First-principles data

With hybrid DFT (HSE06), we obtain for Mg3WAs3 (space group Cmcm) a density of states within about 0.4 eV of the Fermi level of 0.262 states/eV per atom.
Calculations on ordered PbBe2S1.5Se1.5 (space group P3m1) with DFT (LDA) yield a density of states within about 0.4 eV of the Fermi level of 0.228 states/eV per atom.
With r2SCAN+rVV10, we obtain for Nb5MoCN5 (space group P3m1) a density of states within about 0.4 eV of the Fermi level of 0.241 states/eV per atom.
With DFT (PBEsol), we obtain for Nb3Fe (space group C2/m) a density of states within about 0.4 eV of the Fermi level of 0.858 states/eV per atom, a spin polarisation near the Fermi level of 9.96 %, a highest zone-centre vibration of the computed cell of 274.9 cm⁻¹ and a largest spin moment on one atom of 0.413 μB.
Calculations on scandium trialuminide (space group R-3m) (using the YAl3 cell parameters) with DFT (r2SCAN) yield a density of states within about 0.4 eV of the Fermi level of 0.372 states/eV per atom.
Calculations on 1T-platinum(IV) selenide (space group P-3m1) with rVV10 yield a density of states within about 0.4 eV of the Fermi level of 0.285 states/eV per atom and a highest zone-centre vibration of the computed cell of 206.5 cm⁻¹.
Calculations on MgMn4Sn (space group F-43m) with AM05 yield a density of states within about 0.4 eV of the Fermi level of 1.409 states/eV per atom.
With BEEF-vdW, we obtain for FeRuCuAl3 (space group I4/mmm) a density of states within about 0.4 eV of the Fermi level of 0.706 states/eV per atom and an energy of mixing from Fe2CuAl3 and Ru2CuAl3 in the P4/mmm structure of 16.70 meV/atom.
With DFT (LDA), we obtain for MoCoRh5Ga (space group Pmmm) a density of states within about 0.4 eV of the Fermi level of 0.889 states/eV per atom.
With DFT (r2SCAN), we obtain for LaIr2B2N (space group Fmmm) a density of states within about 0.4 eV of the Fermi level of 0.174 states/eV per atom.
Calculations on ordered YZrIr2Al0.5Ga0.5 (space group C222) with HISS yield a density of states within about 0.4 eV of the Fermi level of 0.480 states/eV per atom.
Calculations on Y3LuAl4 (space group Im-3m) with hybrid DFT (HSE06) yield a density of states within about 0.4 eV of the Fermi level of 0.334 states/eV per atom, a highest zone-centre vibration of the computed cell of 287.7 cm⁻¹ and an energy of mixing from YAl and LuAl in the Pm-3m structure of 3.167 meV/atom.
Calculations on ZrSc2Al9 (space group P-3m1) with DFT (PBEsol) yield a density of states within about 0.4 eV of the Fermi level of 0.342 states/eV per atom, a shear modulus (Hill average) of 73.26 GPa, a Young's modulus (Hill average) of 175.9 GPa, a highest zone-centre vibration of the computed cell of 337.7 cm⁻¹, a Poisson's ratio (Hill average) of 0.201 and a longitudinal speed of sound in a polycrystal of 7.504 km/s.
Calculations on SnPt3S4Se2Te2 (space group Cm) with rVV10 yield a density of states within about 0.4 eV of the Fermi level of 0.233 states/eV per atom, a shear modulus (Hill average) of 25.78 GPa, a Young's modulus (Hill average) of 65.29 GPa, a highest zone-centre vibration of the computed cell of 284.3 cm⁻¹, an energy of mixing from Pt2S2SeTe and Sn2S2SeTe in the Pm structure of -14.45 meV/atom and a Poisson's ratio (Hill average) of 0.266.
With hybrid DFT (HSE06), we obtain for Cu5Sn (space group C2/m) a density of states within about 0.4 eV of the Fermi level of 0.231 states/eV per atom.
Calculations on Hf2TiTe3H6 (space group Cm) with DFT (PBEsol) yield a density of states within about 0.4 eV of the Fermi level of 0.208 states/eV per atom.
Calculations on Pt5Sn (space group P-1) with vdW-DF3-opt2 yield a density of states within about 0.4 eV of the Fermi level of 0.810 states/eV per atom.
Calculations on rutile iridium(IV) oxide with DFT (PBEsol) yield a density of states within about 0.4 eV of the Fermi level of 0.462 states/eV per atom, a Drude plasma energy (mean over directions) of 3.954 eV, a Drude plasma energy (in the basal plane) of 4.264 eV, a Drude plasma energy (along c) of 3.243 eV, a resistivity times mean free path, ρλ (mean over directions) of 11.82 10⁻¹⁶ Ω m² and a resistivity times mean free path, ρλ (in the basal plane) of 10.58 10⁻¹⁶ Ω m².
With DFT (LDA), we obtain for NbTe3Se8 (space group C2/m) a density of states within about 0.4 eV of the Fermi level of 0.395 states/eV per atom.
With PBEsol+SOC, we obtain for SnGeSi4 (space group P3m1) a density of states within about 0.4 eV of the Fermi level of 0.098 states/eV per atom.
With r2SCAN+SOC, we obtain for CdTlCl (space group P4/nmm) a density of states within about 0.4 eV of the Fermi level of 0.120 states/eV per atom.
Calculations on ordered Sr0.5Ca1.5Pb3Ga (space group R3m) with DFT (PBEsol) (remark: doubtful) yield a density of states within about 0.4 eV of the Fermi level of 0.513 states/eV per atom.
With BLYP, we obtain for RuIr3 (space group Pm-3m) a density of states within about 0.4 eV of the Fermi level of 1.080 states/eV per atom.
Calculations on HfPd2Au (space group Fmmm) with vdW-DF2 yield a density of states within about 0.4 eV of the Fermi level of 0.362 states/eV per atom.